First-principles data

The initial uptake of bis(ethylcyclopentadienyl)ruthenium after the inhibitor aniline (100 Pa; a full layer wherever it stays) on clean Ru(0001) vs. AlN(0001) with 75% of the surface Al atoms terminated by NH2 and 25% by NH3 (P_prec = 10 Pa) was studied in transition-state theory on rev-vdW-DF2//r2SCAN+rVV10 (no better than guessing on published processes) (remark: this method missed its lab check on sticking probabilities; first steps on ideal surfaces, not a film's selectivity; this approach missed its lab check on selectivity; uptake on AlN may be too low; uptake on Ru(0001) may be too high), where its log10 of the relative uptake rate on Ru(0001) versus AlN at 150 °C equals 37.0, its log10 of the relative uptake rate on Ru(0001) versus AlN at 250 °C equals 30.8 and its log10 of the relative uptake rate on Ru(0001) versus AlN at 350 °C equals 26.4.